1. BiCr2AgF8 (I422): EV93 largest on-site spin moment 3.695 Bohr magnetons